Within RPBE on r²SCAN geometries, dissolved Sn in Pd2Si (P-62m) (rich limits set by the pure elements or spontaneous vacancies, ignoring other compounds) (remark: the same calculation in r2SCAN missed its lab check; this route is in doubt) is found to have a Pd-rich equilibrium activation enthalpy of diffusion via V_Pd, with its most stable site as the zero of energy of 5.15 eV and an equilibrium activation energy for diffusion by the Pd vacancy mechanism, relative to its most stable site (Si-rich limit) of 1.34 eV.